Simulation summary

compound	symmetry	functional	remark	computed blueshift of the absorption onset from the bandgap [eV]	direct absorption onset at α = 10 μm⁻¹ [eV]	optical absorption coefficient for vertical transitions at a wavelength of 589 nm [per μm]	ideal solar cell efficiency η (thickness L = 0.5 μm, direct absorption) [%]
Tm₂DyNa₃Te₆	#12	r²SCAN+rVV10 shifted to the HSE06 gap	4f levels left out	1.15	3.05	0.00	2.9